First-principles data

With r²SCAN+U, we obtain for Ca2Mn2Si3O12 (I41/acd) a magnetic moment per atom of 0.0 μB/atom.
With r2SCAN meta-GGA, we obtain for Ce12Re5C15 (P-62m, No. 189) a magnetic moment per atom of 0.3 μB/atom.
Calculations on La6Co3Bi (P2_1/m, No. 11) with r2SCAN meta-GGA yield a magnetic moment per atom of 0.0 μB/atom.
Calculations on CsCoRuCl6 (C2, No. 5) with r²SCAN+U+rVV10 yield a magnetic moment per atom of 0.0 μB/atom.